Simulation summary

trigonal Li2CaO2 (P-3m1) by r2SCAN → shear modulus of elasticity 75 GPa, Young's modulus of elasticity 180 GPa
orthorhombic CuTa2O6 (Immm) by r2SCAN+U → shear modulus of elasticity 115 GPa, Young's modulus of elasticity 290 GPa
tetragonal Li3Y4MgSn4Bi4 (P-42m) by r2SCAN+rVV10 → shear modulus of elasticity 33 GPa, Young's modulus of elasticity 81 GPa
orthorhombic SrHfSnS4 (Pnma) by r2SCAN+rVV10 → shear modulus of elasticity 33 GPa, Young's modulus of elasticity 83 GPa
orthorhombic Cu2ZnSnSe2S2 (Fmm2) by r2SCAN → shear modulus of elasticity 29 GPa, Young's modulus of elasticity 77 GPa
triclinic MgAl8NO13F3 (P-1) by r2SCAN+rVV10 → shear modulus of elasticity 67 GPa, Young's modulus of elasticity 173 GPa
trigonal BeVO2 (P3m1) by r2SCAN+U → shear modulus of elasticity 90 GPa, Young's modulus of elasticity 231 GPa
tetragonal Li5Cd4SnSb3 (P-42m) by r2SCAN → shear modulus of elasticity 26 GPa, Young's modulus of elasticity 64 GPa